a-InGaZnO4 (cooling rate 3 K/ps), O atom (bonded to 2 In and 1 Ga; to 3 In and 1 Ga without the defect; 3.06 Å from the defect) at interstitial H (charge +1; as a hydroxyl; nearest metals Ga at 2.4 Å, In at 2.6 Å, Zn at 2.7 Å, Zn at 2.7 Å and Ga at 2.9 Å); HSE06 on r²SCAN geometries (remark: such values missed their lab check; a learned potential made the glass); oxygen-17 quadrupolar coupling C_Q: 6.14 MHz